First-principles data

## bare β-Si3N4(0001), O atom (bonded to C; one of 3 alike) of intact adsorbed W(CO)6, coverage 0.67 per nm²
r2SCAN+rVV10 results
remark: the surface is metastable, as it has a lower form
oxygen–carbon bond length: 1.15 Å
vertical offset Δz from the highest non-H atom of the pre-adsorption surface: 4.0 Å